Calculated properties

r2SCAN+rVV10 gives the (116) facet of yttrium palladium silicide (YPd₂Si₂) (space group I4/mmm, tetragonal) an E_vac − E_F of 4.10 eV. r2SCAN meta-GGA predicts that the (021) facet of lanthanum germanide (LaGe) (space group Cmcm, orthorhombic) has an E_vac − E_F of 2.22 eV. r2SCAN meta-GGA predicts that the (201) surface of NaCuTe2 (space group P4/nmm) has an E_vac − E_F of 4.72 eV. r2SCAN meta-GGA predicts that the (111) surface of Zr3Al (space group Pm-3m) has an E_vac − E_F of 4.11 eV. r2SCAN meta-GGA predicts that the (10-12) surface of Ti2MnFe3 (space group P63/mmc) has an E_vac − E_F of 3.79 eV. r2SCAN meta-GGA predicts that the (211) facet of Zr₅₄Os₁₇ intermetallic (space group Immm, orthorhombic) has an E_vac − E_F of 3.51 eV. r2SCAN+rVV10 predicts that the (111) facet of CoIn₂ intermetallic (space group Fddd, orthorhombic) has an E_vac − E_F of 4.11 eV. r2SCAN meta-GGA predicts that the (112) facet of CaPtIn₂ intermetallic (space group Cmcm, orthorhombic) has an E_vac − E_F of 3.87 eV. r2SCAN+rVV10 gives the (10-13) surface of CsK3 (space group P63/mmc) an E_vac − E_F of 2.27 eV. r2SCAN+rVV10 gives the (331) facet of L21 Ni₂HfGa (no spin) an E_vac − E_F of 4.46 eV. r2SCAN meta-GGA predicts that the (100) facet of Ni₂Pt₃ intermetallic (space group P1̄, triclinic) has an E_vac − E_F of 5.22 eV. r2SCAN+rVV10 predicts that the (001) facet of silver copper tin telluride (AgCuSnTe₃) (space group P2₁/m, monoclinic) has an E_vac − E_F of 4.59 eV. DFT-LDA predicts that the (130) facet of zirconium gallium oxide (Zr₃GaO) (space group Cmcm, orthorhombic) has an E_vac − E_F of 3.98 eV. DFT (PBEsol) gives the (100) facet of zirconium phosphide (Zr₃P) (space group P4₂/n, tetragonal) an E_vac − E_F of 3.45 eV. r2SCAN meta-GGA predicts that the (011) facet of YPdCu intermetallic (space group Cmcm, orthorhombic) has an E_vac − E_F of 3.30 eV. r2SCAN meta-GGA gives the (110) facet of La₄Mg intermetallic (space group I4/mmm, tetragonal) an E_vac − E_F of 2.94 eV. r2SCAN meta-GGA gives the (01-12) surface of Mo6Fe7 (space group R-3m) an E_vac − E_F of 4.44 eV. r2SCAN meta-GGA predicts that the (411) surface of Pd8Te (space group I4/mmm) has an E_vac − E_F of 4.89 eV. r2SCAN+rVV10 predicts that the (011̄5) facet of lithium barium magnesium germanide (Li₂BaMg₂Ge₂) (space group R3̄m, rhombohedral) has an E_vac − E_F of 2.97 eV. r2SCAN meta-GGA gives the (201̄) facet of terbium palladium germanide (Tb₂PdGe₂) (space group C2/m, monoclinic) an E_vac − E_F of 3.14 eV. DFT-LDA gives the (041) facet of ZrBi intermetallic (space group Cmcm, orthorhombic) an E_vac − E_F of 4.32 eV. r2SCAN meta-GGA gives the (100) facet of palladium gallium arsenide (Pd₅GaAs) (space group P4/mmm, tetragonal) an E_vac − E_F of 4.57 eV. r2SCAN meta-GGA gives the (010) facet of yttrium vanadium boride (YVB₄) (space group Pbam, orthorhombic) an E_vac − E_F of 4.18 eV. DFT (PBEsol) gives the (202̄1) facet of SrPd₂Pt₃ intermetallic (space group P6/mmm, hexagonal) an E_vac − E_F of 4.29 eV. r2SCAN meta-GGA predicts that the (112̄2) facet of titanium vanadium silicide (Ti₃V₂Si₃) (space group P6₃/mcm, hexagonal) has an E_vac − E_F of 4.11 eV. r2SCAN meta-GGA predicts that the (110) surface of Sc5Sb4S (space group I4/mmm) has an E_vac − E_F of 4.02 eV. r2SCAN meta-GGA gives the (110) surface of TiWAl6 (space group P4/mmm) an E_vac − E_F of 4.12 eV. r2SCAN meta-GGA predicts that the (401̄) facet of Zr₆Sb₂N (space group C2/m, monoclinic) has an E_vac − E_F of 4.09 eV. r2SCAN meta-GGA gives the (105) surface of W2Al (space group I4/mmm) an E_vac − E_F of 4.36 eV. r2SCAN+D4 predicts that the (130) facet of yttrium aluminum carbide (YAlC) (space group Cmcm, orthorhombic) has an E_vac − E_F of 2.86 eV. r2SCAN meta-GGA predicts that the (100) surface of Ti4GeSi3 (space group P21/m) has an E_vac − E_F of 3.94 eV. r2SCAN meta-GGA gives the (213̄0) facet of Zr₅BBi₃ (space group P6₃/mcm, hexagonal) an E_vac − E_F of 4.03 eV.